First-principles data

r2SCAN run on Ti2NbAl3 (space group Cmmm) finished: net spin moment = 0.00 μB/atom
r2SCAN run on CaCdAsO5H (space group #19) finished: net spin moment = 0.00 μB/atom
r2SCAN run on GaBe2LiSe4 (space group #82) finished: net spin moment = 0.00 μB/atom
r²SCAN+rVV10 run on B3AsP2 (space group #36) finished: net spin moment = 0.00 μB/atom
r2SCAN run on ZnPt2Sc (space group #225) finished: net spin moment = 0.00 μB/atom
r2SCAN run on Be3Cu29Ge4 (space group #157) finished: net spin moment = 0.00 μB/atom
r2SCAN run on NbTa10CoCa8Tl3RbO39 (space group #1) finished: net spin moment = 0.00 μB/atom
r²SCAN+rVV10 run on MgLa2SiN4 (space group #152) finished: net spin moment = 0.00 μB/atom
LDA run on Zn3Be12Cu8Zr2Sc4 (space group #139) finished: net spin moment = 0.00 μB/atom
r²SCAN+rVV10 run on LiGdHg2Cd12S16 (space group I-42m) (remark: the magnetic order is undecided) finished: net spin moment = 0.22 μB/atom
r²SCANh run on RbOCN (space group Ima2) finished: net spin moment = 0.00 μB/atom
r2SCAN run on HfNiAl (space group Pnma) finished: net spin moment = 0.00 μB/atom
r2SCAN run on KBa2HfTaO7 (space group P4/mmm) finished: net spin moment = 0.00 μB/atom
r2SCAN run on Al5Tc3B (space group #63) (remark: the magnetic order is undecided) finished: net spin moment = 0.00 μB/atom
r2SCAN run on In7Ga5O18 (space group P-62m) finished: net spin moment = 0.00 μB/atom
r2SCAN run on Sn2Te2Se (space group #166) finished: net spin moment = 0.00 μB/atom
r2SCAN run on Lu4Na2Si8PN17 (space group #1) finished: net spin moment = 0.00 μB/atom
r2SCAN run on Be5Hg2Mg3F20 (space group #88) finished: net spin moment = 0.00 μB/atom
r²SCANh run on Be7Zn7AgTlS16 (space group #8) finished: net spin moment = 0.00 μB/atom
r2SCAN run on WTiN2 (space group #62) finished: net spin moment = 0.00 μB/atom
r2SCAN run on NaCu3Ru4O12 (space group Im-3) finished: net spin moment = 0.30 μB/atom
r2SCAN run on GaLaN2 (space group #129) finished: net spin moment = 0.00 μB/atom
r2SCAN run on KSr15MgAl7Nb8O48 (space group #8) finished: net spin moment = 0.00 μB/atom
r²SCAN+rVV10 run on SrCu2TiS4 (space group P2221) finished: net spin moment = 0.00 μB/atom
r2SCAN run on Zn3Cs3As2P (space group #63) finished: net spin moment = 0.00 μB/atom
r2SCAN run on W8Ta (space group #139) finished: net spin moment = 0.00 μB/atom
r2SCAN run on LaCaSi2 (space group #59) (remark: the magnetic order is undecided) finished: net spin moment = 0.13 μB/atom
r2SCAN run on VTiC2 (space group #141) finished: net spin moment = 0.00 μB/atom
r2SCAN run on In4Lu2O9 (space group #185) finished: net spin moment = 0.00 μB/atom
r2SCAN run on TiGa2Sr2Ba2TeO12 (space group #166) finished: net spin moment = 0.00 μB/atom
r²SCAN+rVV10 run on Sc2Ge2S5 (space group #164) finished: net spin moment = 0.00 μB/atom
r2SCAN run on Na2NiN (space group P-3m1) finished: net spin moment = 0.00 μB/atom